Q: What does LAK on r2SCAN geometries give for a Zn atom (bonded to 4 O; to 5 O without the defect; 3.58 Å from the defect) at interstitial H (charge -1; as a hydroxyl; nearest metals Ga at 2.3 Å, Zn at 2.4 Å, Zn at 2.7 Å, Ga at 2.8 Å and In at 2.9 Å) in a-InGaZnO4 (low density, 5.53 g/cc) (remark: such values missed their lab check; a learned potential made the glass; metals trap two of the electrons, and in HSE06 such forms are almost never as stable as charge +1)?
A: The quadrupole coupling C_Q of ⁶⁷Zn is -19.1 MHz.